[RPBE-D3//r²SCAN+rVV10] H₂S on alpha-cristobalite SiO₂(101) bearing 4.9 surface Si-H bonds per nm², adsorbed as the whole molecule, 0.61 per square nanometre (remark: not checked against measurements): adsorption energy (negative if bound) = -0.24 eV